1. amorphous SiO2 surface with an OH density of 4.1 nm⁻², reaction O-H* + Ru(EtCp)(dmpd) → O-Ru(EtCp)* + Hdmpd (Ru(EtCp)(dmpd) = (2,4-dimethylpentadienyl)(ethylcyclopentadienyl)ruthenium) at a full inhibitor layer of acetic acid (bound by AcOH + OH* → C2H3O2* + H2O; 3.4 per nm²), 1.45 nm² cell: rev-vdW-DF2//r²SCAN+rVV10 (remark: not checked against measurements; crowded by its periodic images; from a constrained structure, not a true saddle; one patch of a glass that a learned potential made; the slab has a lower form) activation barrier (from the adsorbed state) 1.78 eV
2. mono-H-terminated Si(111), one H per top-layer Si, etch step (*Si)GeBr3 → *SiBr + GeBr2(g) (GeBr2 leaving), 1.15 nm² cell: HSE06-D3(BJ)//r²SCAN+rVV10 with a CCSD(T) cluster correction (remark: r2SCAN+rVV10 missed its lab check on barriers) activation barrier 1.24 eV, reverse barrier (from the adsorbed products) 0.83 eV
3. clean Si(001)-(2×1) surface, εxx = εyy = −3.0%, reaction Ge (adatom) + Si (top layer) → Ge (top layer) + Si (adatom) (an adatom's exchange into the top layer), 2.22 nm² cell: r²SCAN+rVV10 (remark: not checked against measurements; a spin crossing wasn't calculated; a structure isn't fully relaxed; its electronic state is in doubt) activation barrier 1.29 eV, reverse barrier 0.99 eV
4. OH- and NH-terminated β-Si3N4(0001) (6.0 OH/nm², 6.0 NH/nm²), reaction O-H* + HfCp(OMe)3 → O-Hf(OMe)3* + CpH (HfCp(OMe)3 = (cyclopentadienyl)trimethoxohafnium), 1.50 nm² cell: ωB97M-V//r²SCAN+rVV10 (remark: r2SCAN+rVV10 missed its lab check on barriers; a higher saddle may lie on the way; the slab has a lower form) activation barrier (from the adsorbed state) 1.22 eV, transition-state energy (relative to the separated reactants) -0.07 eV
5. bare TiN(100), reaction triazole → C2H3N3* (with its ring open; triazole = 1,2,4-triazole), 1.16 nm² cell: rev-vdW-DF2//r²SCAN+rVV10 (remark: r2SCAN+rVV10 missed its lab check on barriers) activation barrier (from the adsorbed state) 1.26 eV, transition-state energy (relative to the separated reactants) 0.23 eV